DFT results

Crystal & Space group & System & Method & Result \\
\hline
orthorhombic Ni$_{3}$AsSe & No. 26 & - & DFT-r2SCAN & spectral width of the hyperbolic regime 0.00 eV; average interband dielectric loss factor ε″ over the 800–2500 nm band 38 \\
K2LiIrH6 & P-3m1 & 193Ir Mössbauer spectrum & DFT-r2SCAN & δ$_{IS}$ (Ir, rel. to Ir metal) 0.22 mm/s \\
BaMg2RhZn & P4/mmm & - & DFT-r2SCAN & interband contribution to ε$_{2}$ at 0.5 eV 8.4; interband contribution to ε$_{2}$ at 0.75 eV 6.1; interband contribution to ε$_{2}$ at 1 eV 4.8; interband contribution to ε$_{2}$ at 1.25 eV 4.3; interband contribution to ε$_{2}$ at 1.5 eV 5.8; interband contribution to ε$_{2}$ at 2 eV 12 \\
trigonal Rb$_{3}$Pb$_{2}$NiF$_{9}$ & No. 164 & - & r²SCAN+U & average Rb Bader charge 0.91 e; average Pb Bader charge 1.58 e; average Ni Bader charge 1.49 e; average F Bader charge -0.82 e \\
La2GeNbN5 & Cmc21 & - & DFT-r2SCAN & electron density-of-states effective mass 0.59 m0; effective conduction band density of states (300 K) 1.1e+19 per cm³; splitting between the lowest and second-lowest conduction bands 0.85 eV; m$_{h}$* 1.5 m0; hole density-of-states effective mass 3.1 m0; 300 K effective density of valence-band states N$_{V}$ 1.4e+20 per cm³ \\
trigonal Y$_{2}$Cu$_{6}$Al & No. 164 & - & DFT-r2SCAN & formation energy per atom -0.24 eV atom⁻¹ \\
KPtO3 & R-3 & - & DFT-r2SCAN & first-neighbor distance r(Pt–O) 1.99 Å; first-neighbor distance r(K–O) 2.55 Å \\
triclinic Sr$_{2}$La$_{2}$MgRuO$_{8}$ & No. 2 & - & DFT-r2SCAN & K/μ 1.81; longitudinal speed of sound 6.14 km s⁻¹; transverse acoustic velocity 3.46 km s⁻¹; Debye-averaged speed of sound 3.85 km s⁻¹; θ$_{Debye}$ 479 K; theoretical minimum κ$_{L}$ 1.3 W/(m K) \\